Simulation summary

| Crystal | Symmetry | Case | Method | Remark | Result | measured |
|---|---|---|---|---|---|---|
| (100)-oriented InGaAl2N4 surface | I-4 | slab thickness = 6.8 Å | GGA-PBEsol | - | nearest-neighbor distance averaged over all atoms 1.858 angstrom; slab thickness d between the centres of the outermost atoms 6.006 angstrom; shortest nearest-neighbor distance 1.464 angstrom | - |
| (110)-oriented B2 CoFe surface | Pm-3m | slab thickness = 11.9 Å | GGA-PBE | - | E_vac − EF 4.85 eV | - |
| rock-salt CrN | Fm-3m | Zr substituting for Cr, 1 in 16 | GGA-PBEsol | not the ground state | DOS near EF (about ±0.4 eV) 0.914 states/eV per atom; spin polarisation near the Fermi level 51.64 %; net magnetic moment of the simulation cell (spin only) 30.91 μB; highest spin moment of any atom 1.784 μB | - |
| anatase TiO2 | I41/amd | - | GGA-PBE | - | a-axis lattice constant 3.802 angstrom; c lattice constant 9.698 angstrom; calculated density 3.784 g/cm3; nearest-neighbor distance averaged over all atoms 1.947 angstrom; shortest nearest-neighbor distance 1.947 angstrom | a = 3.79, c = 9.51 Å (anatase), density = 3.9 g/cm³ (anatase) |
| (100)-oriented HgTeWO6 surface | P-421m | slab thickness = 8.0 Å | HSE06@PBE | - | calculated bandgap energy 3.73 eV | - |
| (100)-oriented ZnAuGe2 surface | Pmn21 | slab thickness = 8.0 Å | revPBE | doubtful: it includes the strain energy of another functional's geometry | specific surface energy 0.24 J/m^2 | - |
| BiAsO4 | I41/a | - | GGA-PBE | - | formation energy -1.23 eV/atom | BiAsO4 (phase not stated): formation enthalpy = -795.21 kJ/mol (298.15 K) |
| Al2Ga2P3As | Amm2 | - | r²SCAN | doubtful: it includes the strain energy of another functional's geometry | formation energy -0.60 eV/atom | - |
| Al2GaP3 | P3m1 | neutral Ga-on-P antisite defect (next to 1 Al and 3 Ga), pure-element reservoirs, 24-atom supercell | GGA-PBE | doubtful | E_form 2.44 eV | - |
| IrSi2 | - | (111)-oriented slab, approximately 10 Å thick, with Ge on the outermost Si sites | BLYP | - | DOS near EF (about ±0.2 eV) 0.522 states/eV per atom | - |
| TaCuS2 | P63mc | substitutional Zr impurity at the Ta site, 1/8 substitution | GGA-PBE | - | substitution energy -1.35 eV | - |
| Ba2PdO3 | Immm | - | GGA-PBE | - | DOS near EF (about ±0.4 eV) 0.193 states/eV per atom | - |
| Bi2O2Se | I4/mmm | neutral missing Bi atom, pure-element reservoirs, 25-atom supercell | AM05 | doubtful: it includes the strain energy of another functional's geometry | E_form 5.14 eV | - |
| omega-phase Ti | - | - | LDA | - | DOS near EF (about ±0.4 eV) 1.096 states/eV per atom | - |
| Ca2CuO2Br2 | - | neutral Br vacancy in a sheet, 28-atom cell | GGA-PBE | doubtful | DOS near EF (about ±0.4 eV) 0.087 states/eV per atom | - |
| WSeS | C2/m | two-dimensional crystal, 2-layer stack | r2SCAN+D3(BJ) | - | EA 3.76 eV | - |